Calculated properties

r2SCAN+U predicts that Cu2VO3(AsO4) in Cm, No. 8 has a volume of 12.4 Å³/atom.
r2SCAN predicts that Y2ScAg in Imm2 has a volume of 26.5 Å³/atom.
r2SCAN gives SrAg6In6 in Immm, No. 71 a volume of 21.5 Å³/atom.
r2SCAN gives Ta6RuRh in I4/mmm, No. 139 a volume of 16.8 Å³/atom.